First-principles data

Formula, System, Theory, Remark, "Segregation energy relative to the equivalent site in bulk TiSi2 (negative if bound), most stable site [eV]"
substitutional Mn (on Si) at the (113) twin interface in Strukturbericht C54 TiSi2, "1.4 solute atoms per nm², with a the shortest axis and c the longest", RPBE, not checked against measurements, -2.04